Simulation summary

Mo(110)/wz-Al0.67Sc0.33N(0001)/Mo(110) heterostructure under short-circuit conditions, 8 cation planes thick, ordered alloy with zigzag chains of the rarer cation, bcc Mo strained to fit the film, single domain, with In in place of all the outermost cations at its top interface, polarized away from the top interface, planes counted from the interface that the polarization points away from / r2SCAN+rVV10 (remark: not checked against measurements; an interface reacted) / cation ⟨q_Bader⟩ in cation layer 7 2.23 e / cation ⟨q_Bader⟩ in cation layer 8 2.05 e
shorted metal-ferroelectric-metal structure of Pca2_1 Hf0.5Zr0.5O2(001) with Mo(110) as top and bottom electrodes, 8 cation planes thick, ordered alloy, bcc Mo strained to fit the film, abrupt single-domain model, polarization counted from cubic fluorite, with Zr in place of all the outermost cations at its top interface, polarized away from the top interface, planes counted from the interface that the polarization points away from / r2SCAN+rVV10 (remark: not checked against measurements) / cation ⟨q_Bader⟩ in cation layer 7 2.66 e / cation ⟨q_Bader⟩ in cation layer 8 2.27 e
Pt(111)/wz-Al0.67Sc0.33N(0001)/Pt(111) heterostructure under short-circuit conditions, 8 cation planes thick, ordered alloy with zigzag chains of the rarer cation, fcc Pt strained to fit the film, single domain, with 1/3 O added for each outermost cation at its top interface, polarized toward the top interface, planes counted from the interface that the polarization points away from / r2SCAN+rVV10 (remark: not checked against measurements; an interface reacted) / cation ⟨q_Bader⟩ in cation layer 7 2.23 e / cation ⟨q_Bader⟩ in cation layer 8 2.20 e